DFT results

Task: estimate the transition-state theory on r2SCAN+rVV10 result for the reaction [C4H7O]* + Hf(OtBu)4 → OtBu* + [C4H7O]Hf(OtBu)3* (Hf(OtBu)4 = tetrakis(tert-butoxo)hafnium) at a full inhibitor layer of butanal (bound by butanal → C4H7O* + ½ H2; 4.0 per nm²) on clean (110) facet of W (surface cell area 1.48 nm², p = 10 Pa) (remark: not checked against measurements; from a constrained structure, not a true saddle; the final products' energy is unknown; with estimated vibrations).
Answer: log₁₀ of the net reaction rate per surface site (s⁻¹) at 150 °C, side reactions ignored -51.3, log₁₀ of the net reaction rate per surface site (s⁻¹) at 250 °C, side reactions ignored -42.9 and log₁₀ of the net reaction rate per surface site (s⁻¹) at 350 °C, side reactions ignored -37.2

Q: What does transition-state theory on r2SCAN+rVV10 give for the reaction C2H3O2* + NH3 → AcOH + NH2* at a full inhibitor layer of acetic acid (bound by AcOH + OH* → C2H3O2* + H2O; 3.4 per nm²) on amorphous SiO2 with 4.1 OH per 100 Å² of surface (surface cell area 1.45 nm², p = 10 Pa) (remark: this method missed its lab check on layers' densities and losses; a higher saddle may lie on the way; one patch of a glass that a learned potential made; the loss may only thin the layer; the slab has a lower form)?
A: The log₁₀ of the net reaction rate per surface site (s⁻¹) at 150 °C, side reactions ignored is -3.1, the log₁₀ of the net reaction rate per surface site (s⁻¹) at 250 °C, side reactions ignored is -2.5, the log₁₀ of the net reaction rate per surface site (s⁻¹) at 350 °C, side reactions ignored is -2.1 and the log₁₀ of the net reaction rate per surface site (s⁻¹) at 450 °C, side reactions ignored is -1.8.

Task: estimate the transition-state theory on rev-vdW-DF2//r2SCAN+rVV10 result for the reaction [C2H3O2]* + WF6 → F* + [C2H3O2]WF5 at a full inhibitor layer of acetic acid (bound by AcOH + NH2* → C2H3O2* + NH3; 4.3 per nm²), less one molecule per cell, on a-Si3N4 with an areal density of 4.3 per nm² for NH2 and 4.3 per nm² for NH (surface cell area 1.16 nm², p = 10 Pa) (remark: not checked against measurements; a higher saddle may lie on the way; an unconfirmed saddle; its edge-sharing tetrahedra may be unusually reactive; one patch of a glass that a learned potential made; the by-product is still bonded; the slab has a lower form; with estimated vibrations).
Answer: log₁₀ of the net reaction rate per surface site (s⁻¹) at 250 °C, side reactions ignored -10.9, log₁₀ of the net reaction rate per surface site (s⁻¹) at 400 °C, side reactions ignored -8.6 and log₁₀ of the net reaction rate per surface site (s⁻¹) at 550 °C, side reactions ignored -7.0

Task: estimate the transition-state theory on rev-vdW-DF2//r2SCAN+rVV10 result for the reaction C4H10O3P* + H2O → BuPO3H2 + OH* at a full inhibitor layer of butylphosphonic acid (bound by BuPO3H2 + OH* → PC4H10O3* + H2O; 3.3 per nm²) on amorphous HfO2 with 6.7 OH per 100 Å² of surface (surface cell area 1.19 nm², p = 10 Pa) (remark: r2SCAN+rVV10 missed its lab check on layers' densities and losses; includes a rearrangement of the surface; one patch of a glass that a learned potential made; the loss may only thin the layer; the saddle may be that of another motion).
Answer: log₁₀ of the net reaction rate per surface site (s⁻¹) at 150 °C, side reactions ignored -13.7, log₁₀ of the net reaction rate per surface site (s⁻¹) at 250 °C, side reactions ignored -9.3, log₁₀ of the net reaction rate per surface site (s⁻¹) at 350 °C, side reactions ignored -6.3 and log₁₀ of the net reaction rate per surface site (s⁻¹) at 450 °C, side reactions ignored -4.2

Task: estimate the transition-state theory on ωB97M-V//r2SCAN+rVV10 result for the reaction Si-H* + Hf(MeCp)2Me(OMe) → Si-Me* + HfH(MeCp)2(OMe) (Hf(MeCp)2Me(OMe) = methoxo(methyl)bis(methylcyclopentadienyl)hafnium) on Si(100)-2×1:H, with a single H on every dimer atom (surface cell area 1.18 nm², p = 10 Pa) (remark: r2SCAN+rVV10 missed its lab check on sticking probabilities; with estimated vibrations).
Answer: log₁₀ of the net reaction rate per surface site (s⁻¹) at 150 °C, side reactions ignored -11.2, log₁₀ of the net reaction rate per surface site (s⁻¹) at 250 °C, side reactions ignored -9.6, log₁₀ of the net reaction rate per surface site (s⁻¹) at 350 °C, side reactions ignored -8.5 and log₁₀ of the net reaction rate per surface site (s⁻¹) at 450 °C, side reactions ignored -7.7

Task: estimate the transition-state theory on r2SCAN+rVV10 result for the reaction Hf(OtBu)4 → Hf(OtBu)3* + OtBu* (Hf(OtBu)4 = tetrakis(tert-butoxo)hafnium) at a full inhibitor layer of 3-hexyne (bound by hexyne → C6H9* + ½ H2; 3.2 per nm²) on bare Ru(0001) (1.57 nm² cell, gas at 10 Pa) (remark: not checked against measurements; from a constrained structure, not a true saddle; the final products' energy is unknown; the inhibitors move aside, over an unknown barrier; with estimated vibrations).
Answer: log₁₀ of the net reaction rate per surface site (s⁻¹) at 150 °C, side reactions ignored -55.6, log₁₀ of the net reaction rate per surface site (s⁻¹) at 250 °C, side reactions ignored -46.0 and log₁₀ of the net reaction rate per surface site (s⁻¹) at 350 °C, side reactions ignored -39.4

Task: estimate the transition-state theory on r2SCAN+rVV10 result for the reaction Mo(CO)6 → Mo(CO)6* (between the inhibitors) at a full inhibitor layer of pyridine (bound by pyridine → C5H4N* + ½ H2; 4.6 per nm²), less one molecule per cell, on clean (110) facet of Mo (surface cell area 1.54 nm², p = 10 Pa) (remark: not checked against measurements; from a constrained structure, not a true saddle; other bonds change too; the product can fall back, so it assumes a further step that takes 1 s; the top may be a constrained point on the way into the layer; with estimated vibrations).
Answer: log₁₀ of the net reaction rate per surface site (s⁻¹) at 150 °C, side reactions ignored 4.1, log₁₀ of the net reaction rate per surface site (s⁻¹) at 250 °C, side reactions ignored 3.5 and log₁₀ of the net reaction rate per surface site (s⁻¹) at 350 °C, side reactions ignored 1.9

Q: What does transition-state theory on HSE06-D3(BJ)//r2SCAN+rVV10 give for the reaction Hf(NEtMe)4 → Hf(NEtMe)3* + NEtMe* (Hf(NEtMe)4 = tetrakis(ethylmethylamido)hafnium) on clean amorphous Al2O3 (surface cell area 1.11 nm², p = 10 Pa) (remark: r2SCAN+rVV10 missed its lab check on sticking probabilities; an unconfirmed saddle; crowded by its periodic images; includes a rearrangement of the surface; one patch of a glass that a learned potential made; the product can fall back, so it assumes a further step that takes 1 s; with estimated vibrations)?
A: The log₁₀ of the net reaction rate per surface site (s⁻¹) at 150 °C, side reactions ignored is -12.2, the log₁₀ of the net reaction rate per surface site (s⁻¹) at 250 °C, side reactions ignored is -9.6, the log₁₀ of the net reaction rate per surface site (s⁻¹) at 350 °C, side reactions ignored is -7.8 and the log₁₀ of the net reaction rate per surface site (s⁻¹) at 450 °C, side reactions ignored is -6.6.